First-principles data

An In atom (neighbours O at 2.08, 2.10, 2.14, 2.17 and 2.20 Å; nearest metal Ga at 3.04 Å; 5.9 Å from the defect) at an O vacancy holding one H (charge 0; as H on metal; the missing O was bonded to 1 In, 1 Ga and 1 Zn; nearest metals Ga at 1.8 Å, In at 2.0 Å, Zn at 2.5 Å, Zn at 2.8 Å and Ga at 3.6 Å) in amorphous InGaZnO4 (a-InGaZnO4) was studied in HSE06 on r2SCAN geometries (remark: a learned potential made the glass; it may ionize in a larger cell; this form is never the stable one in HSE06), where its integrated s spin density within the atom's PAW sphere equals 0.003 electrons, its atomic p spin population (PAW sphere) equals 0.001 electrons and its nd↑ − nd↓ in the atom's PAW sphere equals 0.000 electrons.